When monoclinic Mg2CdIn2SiO8 in Cm is calculated with DFT-r2SCAN, the average electron effective mass is 0.30 m0.

We ran DFT-PBEsol on orthorhombic SrPbTi2O6 in Imm2 and found that its average electron effective mass is 0.68 m0.

We ran DFT-r2SCAN on tetragonal Na2Mg2CS in P4mm and found that its average electron effective mass is 0.21 m0.

We ran DFT-PBEsol on orthorhombic Li3PS2Se2 in Fmm2 (under uniaxial strain of -1.5% in the [001] direction) and found that its average electron effective mass is 0.64 m0.

We ran GFN1-xTB (tight binding) on W3MoSe8 in Pmm2 (-0.8% uniaxial strain along [100]) and found that its average electron effective mass is 0.65 m0.

When a sheet of PbBr2 (lead bromide) is calculated with DFT-PBEsol, the average electron effective mass is 0.32 m0.

When MgCd3Zn4O8 in P3m1 is calculated with DFT-PBEsol, the average electron effective mass is 0.09 m0.

When rhombohedral In3GaAlN5 in R3m is calculated with mBJ, the average electron effective mass is 0.16 m0.

When rhombohedral NiO (nickel oxide) in R-3m (under uniaxial strain of -2% in the [11-20] direction) is calculated with DFT-PBEsol (remark: doubtful), the average electron effective mass is 0.91 m0.

We ran PBEsol+U on rhombohedral BaSrTi2O6 (BST50) in R3m (ε_biax = -1% in the (0001) plane) and found that its average electron effective mass is 0.73 m0.

When trigonal Ga2AlN3 in P3m1 is calculated with LDA (VWN), the average electron effective mass is 0.22 m0.

When orthorhombic SnO2 (tin dioxide) in Pccn is calculated with DFT-PBEsol, the average electron effective mass is 0.17 m0. In the lab, SnO2 (P42/mnm) shows an electron mass of 0.3 m_e (density-of-states).

We ran DFT-PBE on orthorhombic HfSiO4 (hafnium silicate) in Pmc2_1 and found that its average electron effective mass is 0.58 m0.

When HfSiC2 in P63mc is calculated with AM05, the average electron effective mass is 0.31 m0.

When beta-lithium sulfate in P2_1/c (under uniaxial strain of -0.75% in the [010] direction) is calculated with DFT-r2SCAN, the average electron effective mass is 0.63 m0.

When tetragonal Ge5SnN8 in I-4 is calculated with DFT-r2SCAN, the average electron effective mass is 0.21 m0.

When orthorhombic PbSnO2 in Cmc2_1 (at 3 GPa) is calculated with DFT (LDA) (remark: doubtful: the k-points may have missed a band edge, or a crossing of bands), the average electron effective mass is 0.22 m0.

We ran DFT (LDA) on tetragonal CuZn2AlSe4 in I-42m and found that its average electron effective mass is 0.10 m0.

We ran DFT-PBE on MgZn2S3 in P3m1 and found that its average electron effective mass is 0.20 m0.

We ran r2SCAN+rVV10 on tetragonal Ga5P2As2Sb in I-4m2 and found that its average electron effective mass is 0.09 m0.

We ran DFT-PBE on monoclinic Sn5ZnSSe5 in Pm (remark: doubtful) and found that its average electron effective mass is 0.41 m0.

We ran DFT-PBE on GaAl3B2As6 in Cm (-1% biaxial strain in the (001) plane) and found that its average electron effective mass is 0.22 m0.

We ran DFT-PBEsol on tetragonal LaYAl2O6 in I-42m (biaxially strained by +1.6% in the (001) plane, cell otherwise fixed) and found that its average electron effective mass is 0.65 m0.

When trigonal YAlBN3 in P3m1 is calculated with DFT-r2SCAN, the average electron effective mass is 0.34 m0.